Simulation summary

monoclinic ordered Sn$_{0.5}$Ge$_{0.5}$S in Cm by GW (G₀W₀@PBE) => theoretical direct gap E$_{g}$,dir 0.313 eV